Calculated properties

According to r2SCAN, Ca4Ga2Ni3Pt (Cm, no. 8) has a mean distance from Ni to its 10 nearest neighbours of 2.836 Å and a mean distance from Pt to its 10 nearest neighbours of 2.863 Å.
According to PBEsol, La4NiPt3Zn2 (Cm) has a mean distance from Ni to its 10 nearest neighbours of 2.902 Å and a mean distance from Pt to its 10 nearest neighbours of 2.942 Å.